Calculations on the reaction HfCp(NMe2)3 → Hf(C5H5)(NMe2)2* + NMe2* (HfCp(NMe2)3 = (cyclopentadienyl)tris(dimethylamido)hafnium) at a full inhibitor layer of ethanol (bound by EtOH → C2H5O* + ½ H2; 5.7 per nm²), less one molecule per cell, on clean Ru(0001) (simulation cell cross-section 1.57 nm²) with r2SCAN+rVV10 (remark: an unconfirmed saddle; the inhibitors move aside, over an unknown barrier) yield a Bader charge of the reacting Ru atom at the transition state of 0.03 e, a Bader charge of the reacting Hf atom at the transition state of 2.45 e and a Bader charge of the reacting N atom at the transition state of -1.14 e.